First-principles data

At the r2SCAN meta-GGA level, an O atom (bonded to 1 In, 1 Ga and 1 Zn; 3.11 Å from the defect) at an O vacancy (charge 0; the missing O was bonded to 2 Ga and 2 Zn; nearest metals Ga at 1.5 Å, Ga at 1.6 Å, Zn at 2.5 Å, Zn at 3.3 Å and Zn at 3.6 Å) in low-density amorphous structure of InGaZnO4 at 5.24 grams per cubic centimetre (remark: not checked against measurements; a learned potential made the glass; with the core hole its sign may differ) shows an initial-state ΔBE(O 1s) vs. the O mean in the defect-free film of -0.27 eV and an O 1s binding energy shift without final-state effects, relative to the same atom in the absence of the defect of -0.36 eV.
At the r2SCAN meta-GGA level, an O atom (bonded to 3 In; 2.61 Å from the defect) at interstitial H (charge +1; as a hydroxyl; nearest metals In at 2.5 Å, In at 2.6 Å, In at 2.8 Å, In at 2.9 Å and In at 2.9 Å) in amorphous phase of In-Ga-Zn-O with 10:1:1 cation stoichiometry (remark: not checked against measurements; a learned potential made the glass; the structure isn't a minimum in HSE06; includes a lasting rearrangement of the glass; without the cell's charged background, about 0.2 eV higher per unit of positive charge; with the core hole its sign may differ) shows an initial-state ΔBE(O 1s) vs. the O mean in the defect-free film of -0.49 eV and an O 1s binding energy shift without final-state effects, relative to the same atom in the absence of the defect of -0.27 eV.
According to r2SCAN meta-GGA, an O atom (bonded to 4 In; 3.67 Å from the defect) at interstitial H (charge -1; as a hydroxyl; nearest metals Zn at 2.4 Å, Zn at 2.5 Å, In at 2.5 Å, Zn at 2.5 Å and In at 2.9 Å) in amorphous phase of In-Ga-Zn-O with 5:1:6 cation stoichiometry (remark: not checked against measurements; a learned potential made the glass; metals trap two of the electrons, and in HSE06 such forms are almost never as stable as charge +1; includes a lasting rearrangement of the glass; without the cell's charged background, about 0.2 eV higher per unit of positive charge; with the core hole its sign may differ) has an initial-state ΔBE(O 1s) vs. the O mean in the defect-free film of -0.03 eV and an O 1s binding energy shift without final-state effects, relative to the same atom in the absence of the defect of -0.32 eV.
According to r2SCAN meta-GGA, an O atom (of a hydroxyl; neighbours Zn at 1.98 Å (which has 4 O), Zn at 2.00 Å (4 O), Zn at 2.13 Å (4 O); H at 0.968 Å; 0.97 Å from the defect) at interstitial H (charge +1; as a hydroxyl; nearest metals Zn at 2.5 Å, Zn at 2.5 Å, Zn at 2.6 Å, Zn at 2.7 Å and Zn at 2.8 Å) in non-crystalline In-Zn oxide of metal composition In:Zn = 1:5 (remark: not checked against measurements; a learned potential made the glass; includes a lasting rearrangement of the glass; without the cell's charged background, about 0.2 eV higher per unit of positive charge; with the core hole its sign may differ) has an initial-state ΔBE(O 1s) vs. the O mean in the defect-free film of 1.57 eV and an O 1s binding energy shift without final-state effects, relative to the same atom in the absence of the defect of 1.19 eV.
According to r2SCAN meta-GGA, an O atom (bonded to 2 In and 2 Ga; to 2 In and 1 Ga without the defect; 3.44 Å from the defect) at an O vacancy holding one H (charge -1; as H on metal; the missing O was bonded to 1 In and 2 Ga; nearest metals In at 1.5 Å, Ga at 1.7 Å, Ga at 2.7 Å, Ga at 3.5 Å and In at 3.7 Å) in amorphous In-Ga oxide (In:Ga = 1:1) (remark: not checked against measurements; a learned potential made the glass; metals trap two of the electrons, and in HSE06 such forms are almost never as stable as charge +1; without the cell's charged background, about 0.2 eV higher per unit of positive charge; with the core hole its sign may differ) has an initial-state ΔBE(O 1s) vs. the O mean in the defect-free film of 0.06 eV and an O 1s binding energy shift without final-state effects, relative to the same atom in the absence of the defect of -0.09 eV.
At the r2SCAN meta-GGA level, an O atom (bonded to 1 In and 2 Ga; 3.52 Å from the defect) at interstitial H (charge +1; as a hydroxyl; nearest metals In at 2.4 Å, Ga at 2.5 Å, In at 2.6 Å, Ga at 3.0 Å and Ga at 3.4 Å) in non-crystalline In-Ga oxide of metal composition In:Ga = 1:5 (remark: not checked against measurements; a learned potential made the glass; without the cell's charged background, about 0.2 eV higher per unit of positive charge; with the core hole its sign may differ) shows an initial-state ΔBE(O 1s) vs. the O mean in the defect-free film of 0.24 eV and an O 1s binding energy shift without final-state effects, relative to the same atom in the absence of the defect of 0.27 eV.
At the r2SCAN meta-GGA level, an O atom (bonded to 3 Ga; 3.43 Å from the defect) at interstitial H (charge -1; as H on metal; nearest metals Zn at 1.6 Å, Ga at 1.8 Å, Ga at 2.7 Å, Ga at 3.4 Å and Ga at 3.4 Å) in amorphous In-Ga-Zn oxide (In:Ga:Zn = 1:4:1) (remark: not checked against measurements; a learned potential made the glass; usually not the lowest form at this charge; without the cell's charged background, about 0.2 eV higher per unit of positive charge; with the core hole its sign may differ) shows an initial-state ΔBE(O 1s) vs. the O mean in the defect-free film of 0.78 eV and an O 1s binding energy shift without final-state effects, relative to the same atom in the absence of the defect of -0.16 eV.
According to r2SCAN meta-GGA, an O atom (bonded to 3 In and 1 Ga; to 2 In and 1 Ga without the defect; 3.55 Å from the defect) at interstitial H (charge +1; as a hydroxyl; nearest metals In at 2.5 Å, In at 2.7 Å, In at 2.7 Å, In at 2.9 Å and In at 3.2 Å) in non-crystalline In-Ga oxide of metal composition In:Ga = 3:1 (remark: not checked against measurements; a learned potential made the glass; without the cell's charged background, about 0.2 eV higher per unit of positive charge; with the core hole its sign may differ) has an initial-state ΔBE(O 1s) vs. the O mean in the defect-free film of 0.75 eV and an O 1s binding energy shift without final-state effects, relative to the same atom in the absence of the defect of 0.47 eV.
At the r2SCAN meta-GGA level, an O atom (bonded to 2 Ga and 1 Zn; 3.49 Å from the defect) at an O vacancy holding one H (charge +1; as H on metal; the missing O was bonded to 2 In and 2 Zn; nearest metals Zn at 1.8 Å, Zn at 1.9 Å, In at 2.2 Å, In at 2.6 Å and Ga at 3.4 Å) in amorphous phase of In-Ga-Zn-O with 2:1:2 cation stoichiometry (remark: not checked against measurements; a learned potential made the glass; without the cell's charged background, about 0.2 eV higher per unit of positive charge; with the core hole its sign may differ) shows an initial-state ΔBE(O 1s) vs. the O mean in the defect-free film of -0.08 eV and an O 1s binding energy shift without final-state effects, relative to the same atom in the absence of the defect of 0.01 eV.
According to r2SCAN meta-GGA, an O atom (bonded to 3 In and 1 Zn; 3.88 Å from the defect) at interstitial H (charge -1; as H on metal; nearest metals In at 1.8 Å, Zn at 2.3 Å, In at 2.8 Å, Zn at 3.0 Å and Zn at 3.1 Å) in amorphous In-Ga-Zn oxide (In:Ga:Zn = 4:2:3) (remark: not checked against measurements; a learned potential made the glass; usually not the lowest form at this charge; without the cell's charged background, about 0.2 eV higher per unit of positive charge; with the core hole its sign may differ) has an initial-state ΔBE(O 1s) vs. the O mean in the defect-free film of 0.04 eV and an O 1s binding energy shift without final-state effects, relative to the same atom in the absence of the defect of 0.07 eV.
At the r2SCAN meta-GGA level, an O atom (bonded to 2 Ga and 1 Zn; 3.71 Å from the defect) at interstitial H (charge -1; as H on metal; nearest metals Zn at 1.7 Å, In at 1.9 Å, Zn at 3.2 Å, Ga at 3.3 Å and Ga at 3.3 Å) in amorphous phase of In-Ga-Zn-O with 1:1:2 cation stoichiometry (remark: not checked against measurements; a learned potential made the glass; usually not the lowest form at this charge; without the cell's charged background, about 0.2 eV higher per unit of positive charge; with the core hole its sign may differ) shows an initial-state ΔBE(O 1s) vs. the O mean in the defect-free film of 0.39 eV and an O 1s binding energy shift without final-state effects, relative to the same atom in the absence of the defect of -0.02 eV.
At the r2SCAN meta-GGA level, an O atom (bonded to 2 In and 1 Zn; 3.79 Å from the defect) at an O vacancy holding one H (charge +1; as H on metal; the missing O was bonded to 4 In; nearest metals In at 2.1 Å, In at 2.2 Å, In at 2.8 Å, Zn at 3.2 Å and In at 3.2 Å) in non-crystalline In-Zn oxide of metal composition In:Zn = 1:1 (remark: not checked against measurements; a learned potential made the glass; includes a lasting rearrangement of the glass; without the cell's charged background, about 0.2 eV higher per unit of positive charge; with the core hole its sign may differ) shows an initial-state ΔBE(O 1s) vs. the O mean in the defect-free film of -0.63 eV and an O 1s binding energy shift without final-state effects, relative to the same atom in the absence of the defect of -0.04 eV.
According to r2SCAN meta-GGA, an O atom (bonded to 1 Ga and 2 Zn; 2.25 Å from the defect) at an O vacancy holding one H (charge -1; as H on metal; the missing O was bonded to 2 Ga and 1 Zn; nearest metals Ga at 1.4 Å, Zn at 1.5 Å, Ga at 2.1 Å, Zn at 3.1 Å and Ga at 3.3 Å) in non-crystalline Ga-Zn oxide of metal composition Ga:Zn = 2:1 (remark: not checked against measurements; a learned potential made the glass; metals trap two of the electrons, and in HSE06 such forms are almost never as stable as charge +1; without the cell's charged background, about 0.2 eV higher per unit of positive charge; with the core hole its sign may differ) has an initial-state ΔBE(O 1s) vs. the O mean in the defect-free film of -0.73 eV and an O 1s binding energy shift without final-state effects, relative to the same atom in the absence of the defect of 0.08 eV.
According to r2SCAN meta-GGA, an O atom (bonded to 1 In and 3 Zn; to 1 In and 4 Zn without the defect; 3.73 Å from the defect) at an O vacancy holding one H (charge +1; as H on metal; the missing O was bonded to 2 In and 1 Ga; nearest metals In at 2.1 Å, In at 2.4 Å, Zn at 2.6 Å, Ga at 2.7 Å and Zn at 3.1 Å) in amorphous phase of In-Ga-Zn-O with 2:1:1 cation stoichiometry (remark: not checked against measurements; a learned potential made the glass; without the cell's charged background, about 0.2 eV higher per unit of positive charge; with the core hole its sign may differ) has an initial-state ΔBE(O 1s) vs. the O mean in the defect-free film of -0.29 eV and an O 1s binding energy shift without final-state effects, relative to the same atom in the absence of the defect of -0.18 eV.
According to r2SCAN meta-GGA, an O atom (bonded to 2 Ga and 1 Zn; 3.78 Å from the defect) at interstitial H (charge -1; as a hydroxyl; nearest metals Zn at 2.4 Å, Ga at 2.4 Å, Ga at 2.9 Å, Ga at 3.1 Å and Ga at 3.6 Å) in non-crystalline Ga-Zn oxide of metal composition Ga:Zn = 5:1 (remark: not checked against measurements; a learned potential made the glass; metals trap two of the electrons, and in HSE06 such forms are almost never as stable as charge +1; includes a lasting rearrangement of the glass; without the cell's charged background, about 0.2 eV higher per unit of positive charge; with the core hole its sign may differ) has an initial-state ΔBE(O 1s) vs. the O mean in the defect-free film of -0.17 eV and an O 1s binding energy shift without final-state effects, relative to the same atom in the absence of the defect of -0.03 eV.
At the r2SCAN meta-GGA level, an O atom (bonded to 2 Ga and 1 Zn; 3.90 Å from the defect) at interstitial H (charge +1; as a hydroxyl; nearest metals Ga at 2.4 Å, Zn at 2.4 Å, Zn at 2.6 Å, Ga at 3.2 Å and Zn at 3.4 Å) in amorphous phase of In-Ga-Zn-O with 1:3:6 cation stoichiometry (remark: not checked against measurements; a learned potential made the glass; without the cell's charged background, about 0.2 eV higher per unit of positive charge; with the core hole its sign may differ) shows an initial-state ΔBE(O 1s) vs. the O mean in the defect-free film of 0.17 eV and an O 1s binding energy shift without final-state effects, relative to the same atom in the absence of the defect of 0.17 eV.
According to r2SCAN meta-GGA, an O atom (bonded to 3 Ga; 3.78 Å from the defect) at interstitial H (charge +1; as a hydroxyl; nearest metals Zn at 2.5 Å, In at 2.7 Å, Zn at 2.8 Å, Ga at 3.0 Å and Zn at 3.0 Å) in amorphous In-Ga-Zn oxide (In:Ga:Zn = 1:3:2) (remark: not checked against measurements; a learned potential made the glass; without the cell's charged background, about 0.2 eV higher per unit of positive charge; with the core hole its sign may differ) has an initial-state ΔBE(O 1s) vs. the O mean in the defect-free film of 0.02 eV and an O 1s binding energy shift without final-state effects, relative to the same atom in the absence of the defect of 0.04 eV.
At the r2SCAN meta-GGA level, an O atom (bonded to 1 In and 3 Zn; 3.06 Å from the defect) at interstitial H (charge +1; as a hydroxyl; nearest metals Zn at 2.4 Å, Zn at 2.4 Å, Zn at 2.5 Å, Zn at 2.9 Å and Zn at 2.9 Å) in non-crystalline In-Zn oxide of metal composition In:Zn = 1:3 (remark: not checked against measurements; a learned potential made the glass; without the cell's charged background, about 0.2 eV higher per unit of positive charge; with the core hole its sign may differ) shows an initial-state ΔBE(O 1s) vs. the O mean in the defect-free film of 0.14 eV and an O 1s binding energy shift without final-state effects, relative to the same atom in the absence of the defect of 0.09 eV.
At the r2SCAN meta-GGA level, an O atom (bonded to 1 In and 3 Ga; 2.43 Å from the defect) at an O vacancy holding one H (charge -1; as H on metal; the missing O was bonded to 2 In and 2 Ga; nearest metals Ga at 1.9 Å, Ga at 2.4 Å, In at 2.5 Å, In at 2.6 Å and In at 2.7 Å) in non-crystalline In-Ga oxide of metal composition In:Ga = 1:2 (remark: not checked against measurements; a learned potential made the glass; metals trap two of the electrons, and in HSE06 such forms are almost never as stable as charge +1; without the cell's charged background, about 0.2 eV higher per unit of positive charge; with the core hole its sign may differ) shows an initial-state ΔBE(O 1s) vs. the O mean in the defect-free film of 0.49 eV and an O 1s binding energy shift without final-state effects, relative to the same atom in the absence of the defect of 0.31 eV.
At the r2SCAN meta-GGA level, an O atom (neighbours In at 2.14 Å (which has 5 O), In at 2.18 Å (5 O), In at 2.28 Å (6 O), In at 2.33 Å (6 O); 2.43 Å from the defect) at interstitial H (charge -1; as H on metal; nearest metals In at 1.9 Å, In at 1.9 Å, In at 2.1 Å, In at 3.0 Å and In at 3.2 Å) in non-crystalline In-Zn oxide of metal composition In:Zn = 5:1 (remark: not checked against measurements; a learned potential made the glass; usually not the lowest form at this charge; without the cell's charged background, about 0.2 eV higher per unit of positive charge; with the core hole its sign may differ) shows an initial-state ΔBE(O 1s) vs. the O mean in the defect-free film of 0.31 eV and an O 1s binding energy shift without final-state effects, relative to the same atom in the absence of the defect of -0.31 eV.
According to r2SCAN meta-GGA, an O atom (bonded to 3 Ga; 3.53 Å from the defect) at an O vacancy (charge 0; the missing O was bonded to 2 Ga; nearest metals Ga at 1.3 Å, Ga at 1.6 Å, Ga at 3.0 Å, Ga at 3.5 Å and Ga at 3.7 Å) in Ga2O3 in the amorphous phase (remark: not checked against measurements; a learned potential made the glass; includes a lasting rearrangement of the glass; with the core hole its sign may differ) has an initial-state ΔBE(O 1s) vs. the O mean in the defect-free film of 0.43 eV and an O 1s binding energy shift without final-state effects, relative to the same atom in the absence of the defect of -0.06 eV.
According to r2SCAN meta-GGA, an O atom (bonded to 1 In and 2 Ga; 3.12 Å from the defect) at interstitial H (charge +1; as a hydroxyl; nearest metals Ga at 2.5 Å, In at 2.5 Å, In at 2.5 Å, Zn at 2.7 Å and In at 3.3 Å) in amorphous phase of In-Ga-Zn-O with 4:1:1 cation stoichiometry (remark: not checked against measurements; a learned potential made the glass; without the cell's charged background, about 0.2 eV higher per unit of positive charge; with the core hole its sign may differ) has an initial-state ΔBE(O 1s) vs. the O mean in the defect-free film of -0.29 eV and an O 1s binding energy shift without final-state effects, relative to the same atom in the absence of the defect of 0.04 eV.
At the r2SCAN meta-GGA level, an O atom (bonded to 2 In and 1 Ga; 2.76 Å from the defect) at interstitial H (charge +1; as a hydroxyl; nearest metals Zn at 2.5 Å, In at 2.5 Å, Zn at 2.7 Å, In at 2.8 Å and Ga at 3.5 Å) in amorphous In-Ga-Zn oxide (In:Ga:Zn = 3:1:2) (remark: not checked against measurements; a learned potential made the glass; includes a lasting rearrangement of the glass; without the cell's charged background, about 0.2 eV higher per unit of positive charge; with the core hole its sign may differ) shows an initial-state ΔBE(O 1s) vs. the O mean in the defect-free film of -0.15 eV and an O 1s binding energy shift without final-state effects, relative to the same atom in the absence of the defect of 0.41 eV.
At the r2SCAN meta-GGA level, an O atom (bonded to 3 In and 1 Ga; to 3 In and 1 Zn without the defect; 2.04 Å from the defect) at an O vacancy holding one H (charge +1; as H on metal; the missing O was bonded to 2 In and 1 Ga; nearest metals Ga at 1.6 Å, In at 2.2 Å, In at 2.6 Å, In at 3.2 Å and In at 3.6 Å) in amorphous phase of In-Ga-Zn-O with 3:1:1 cation stoichiometry (remark: not checked against measurements; a learned potential made the glass; without the cell's charged background, about 0.2 eV higher per unit of positive charge; with the core hole its sign may differ) shows an initial-state ΔBE(O 1s) vs. the O mean in the defect-free film of 0.03 eV and an O 1s binding energy shift without final-state effects, relative to the same atom in the absence of the defect of 0.45 eV.